{"compound": "AuICl2", "space_group": "C2/m", "method": "rev-vdW-DF2", "magnetic moment [μB per atom]": 0.00}
{"compound": "LuIn6P7S28", "space_group": "I-4", "method": "r²SCAN+rVV10", "volume [Å³ per atom]": 24.2}
{"compound": "thorium beryllium aluminum silicide Th2BeAl2Si", "space_group": "Imm2", "method": "phonons alone in r²SCAN, at 300 K", "mean free path of electrons at 300 K in r2SCAN [nm]": 20.4}
{"compound": "KBa4As3O", "space_group": "I4/mcm", "method": "r²SCAN+rVV10", "calculated band gap [eV]": 1.46}